Computed values

[DFT (LDA)] CaPbSn2F4I4 (P4mm, No. 99), 1:1 superlattice: me* = 0.36 mₑ
[DFT (LDA)] Sn2Ge2SSe3 (Pm, No. 6), 4:4 superlattice (remark: doubtful: the k-points may have missed a band edge, or a crossing of bands): me* = 0.22 mₑ